First-principles data

Formula  Space group  Case  Functional  Remark  Result
Cd<sub>2</sub>Hg<sub>2</sub>MgS<sub>5</sub>  I-4m2  (100) surface plane, slab thickness = 4.1 Å  r2SCAN meta-GGA  -  E<sub>vac</sub> − E<sub>CBM</sub> 4.0 eV
IrNb<sub>6</sub>Ni  Pm-3  Ag-on-Ir substitution, 1 in every 4 substituted  OFR2  doubtful: it includes the strain energy of another functional's geometry  energy of substitution 2.8 eV
Cu<sub>2</sub>Se<sub>3</sub>Si  Imm2  As-on-Se substitution (next to 3 Cu and 1 Si), 1 in every 15 substituted  HSE06 hybrid DFT  -  energy of substitution 1.5 eV
Ag<sub>2</sub>Cu<sub>4</sub>Ni  I4mm  -  DFT (PBEsol)  -  average DOS within approximately ±0.2 eV of the Fermi level 0.372 states/eV per atom; G<sub>H</sub> 39.71 GPa; E<sub>Hill</sub> 109.7 GPa; C<sub>11</sub> 200.7 GPa; C<sub>12</sub> 113.2 GPa; C<sub>13</sub> 149.8 GPa
CaIr<sub>4</sub>Zn<sub>8</sub>  I4/mmm  neutral missing Zn atom (next to 1 Ca, 4 Ir and 5 Zn), 26 atoms per supercell  DFT (PBEsol)  -  average DOS within approximately ±0.4 eV of the Fermi level 0.423 states/eV per atom
InAlTe3  Cc  (010) surface, 6.4 Å film  r2SCAN+D3(BJ)-ATM  -  γ<sub>surf</sub> 0.4 J/m2
Hf<sub>4</sub>N<sub>8</sub>Zr<sub>3</sub>  C2/m  -  GAM  -  average DOS within approximately ±0.4 eV of the Fermi level 0.208 states/eV per atom
CoMoTaTi  F-43m  -  SevenNet-0 (machine-learned potential)  -  G<sub>H</sub> 40.08 GPa; E<sub>Hill</sub> 113.3 GPa; C<sub>11</sub> 273.1 GPa; C<sub>12</sub> 188.9 GPa; C<sub>44</sub> 38.76 GPa; Poisson's ratio (Voigt–Reuss–Hill average) 0.413
Ge<sub>2</sub>N<sub>8</sub>SiZr<sub>3</sub>  Imm2  neutral missing N atom (next to 1 Ge and 3 Zr), 28 atoms per supercell  HISS  doubtful  total spin magnetic moment of the cell 0.500 μ_B; highest spin moment of any atom 0.046 μ_B
C<sub>2</sub>GaSTi<sub>4</sub>  P-6m2  neutral missing S atom, 32 atoms per supercell  r2SCAN meta-GGA  -  mean outward displacement of first-shell atoms from the defect site 0.013 angstrom; maximum host-atom displacement 0.043 angstrom
TaNb9  P4/mmm  (101) surface, 9.6 Å film  MACE-MPA-0 (machine-learned potential)  -  γ<sub>surf</sub> 2.3 J/m2
CuF<sub>12</sub>V<sub>2</sub>  P-1  -  rVV10  -  bulk modulus B 22 GPa
CoO<sub>6</sub>Pb<sub>2</sub>W  C2/m  Fe-on-Co substitution, 1 in every 4 substituted  PBEsol+DMFT  not the ground state  largest long-lived d-shell local moment in the paramagnetic state 3.810 μ_B; largest equal-time local magnetic moment of any d shell 3.841 μ_B
MnPdTe<sub>2</sub>  R3m  -  r2SCAN+rVV10  -  formation energy -0.4 eV/atom
MgPbS<sub>2</sub>  R-3m  -  HSE06 hybrid DFT  -  average volume per atom 22 A^3/atom
Rh2CoAl3  P4/mmm  neutral Co vacancy, 24-atom cell, from the pure elements  DFT (PBEsol)  -  defect formation energy 1.4 eV
AgHf<sub>2</sub>Pd<sub>3</sub>  P4mm  (110) surface plane, slab thickness = 9.7 Å  PET-OMat-S (machine-learned potential)  -  γ<sub>surf</sub> 1.4 J/m2
Ba3SiO  Pnma  (001) surface, 11.1 Å film  r2SCAN meta-GGA  -  γ<sub>surf</sub> 0.5 J/m2
S<sub>5</sub>Se<sub>3</sub>Ta<sub>4</sub>  Cm  -  MS-PBEl  doubtful: it includes the strain energy of another functional's geometry  formation energy -0.8 eV/atom
CoGe<sub>2</sub>In<sub>3</sub>Sc<sub>3</sub>  P31m  -  r2SCAN meta-GGA  -  average DOS within approximately ±0.4 eV of the Fermi level 0.414 states/eV per atom
Pb<sub>3</sub>TeZr<sub>5</sub>  P6<sub>3</sub>/mcm  Ta-on-Zr substitution (8-fold site), 1 in every 20 substituted  r2SCAN meta-GGA  -  cell parameter a 8.834 angstrom; c lattice constant 6.159 angstrom; average distance from the dopant site to its 8 nearest neighbors 3.095 angstrom; ΔV/V (per-atom volumes) -0.742 %
BiCsSr  P4/nmm  K-on-Sr substitution, 1 in every 8 substituted  HSE06 hybrid DFT  -  highest spin moment of any atom 0.094 μ_B
Mg<sub>4</sub>MnNi<sub>7</sub>  P2/m  distant pair  r2SCAN meta-GGA  -  average DOS within approximately ±0.4 eV of the Fermi level 0.775 states/eV per atom; highest spin moment of any atom 3.541 μ_B; E(pair) − E(isolated defects) -0.044 eV
AgPtSc  P4/nmm  neutral missing Sc atom, 24 atoms per supercell  r2SCAN meta-GGA  -  average DOS within approximately ±0.4 eV of the Fermi level 0.447 states/eV per atom